First-principles data

bcc Li (110) deposited on hexagonal WB2 (10-12) by r2SCAN+rVV10 → ideal work of separation 2.84 J m-2, shortest interatomic distance across the interface 2.15 angstrom, contact potential difference Φ(Li) − Φ(WB2) -1.56 eV
tetragonal SrS2 (112) deposited on hexagonal InGaO3 (0001) by r2SCAN+rVV10 → ideal work of separation 1.13 J m-2, shortest interatomic distance across the interface 2.34 angstrom, interfacial dipole energy -1.26 eV
rock-salt NdS (100) deposited on L21 Co2FeAl (100) by r2SCAN+rVV10 → ideal work of separation 1.38 J m-2, shortest interatomic distance across the interface 3.01 angstrom, contact potential difference Φ(NdS) − Φ(Co2FeAl) -1.69 eV
P4/mmm CoPt(001) on Pm-3m ZrIr3(100) by r2SCAN+rVV10 → ideal work of separation 6.24 J m-2, shortest interatomic distance across the interface 2.56 angstrom, contact potential difference Φ(CoPt) − Φ(ZrIr3) -0.804 eV
hexagonal La (0001) deposited on bcc W (111) by r2SCAN+rVV10 → ideal work of separation 3.30 J m-2, shortest interatomic distance across the interface 2.72 angstrom, contact potential difference Φ(La) − Φ(W) -0.939 eV
Fm-3m TiN(100) on P21/c As2Se3(010) by r2SCAN+rVV10 (remark: this method failed a lab check: work of separation) → ideal work of separation 0.857 J m-2
rhombohedral RbLaO2 (10-14) deposited on cubic SrTiO3 (100) by r2SCAN+rVV10 → ideal work of separation 2.74 J m-2, shortest interatomic distance across the interface 1.91 angstrom, interfacial dipole energy -2.94 eV
antiperovskite K3OI (110) deposited on tetragonal CuInSe2 (101) by r2SCAN+rVV10 → ideal work of separation 0.701 J m-2, shortest interatomic distance across the interface 1.96 angstrom, interfacial dipole energy -3.14 eV
monoclinic TaSb2 (20-1) deposited on stannite Cu2CdSnTe4 (101) by r2SCAN+rVV10 (remark: this method failed a lab check: work of separation) → ideal work of separation 0.776 J m-2
rhombohedral InSe (0001) deposited on triclinic In4Sn3O12 (001) by r2SCAN+rVV10 → ideal work of separation 0.325 J m-2, shortest interatomic distance across the interface 2.84 angstrom, interfacial dipole energy -0.389 eV
orthorhombic LaInO3 (100) deposited on cubic Ge (110) by r2SCAN+rVV10 → ideal work of separation 1.49 J m-2, shortest interatomic distance across the interface 1.85 angstrom, interfacial dipole energy -0.607 eV
orthorhombic BaTiO3 (100) deposited on cubic SrTiO3 (110), lattice match 4 by r2SCAN+rVV10 → ideal work of separation 1.42 J m-2, shortest interatomic distance across the interface 1.95 angstrom, interfacial dipole energy 0.484 eV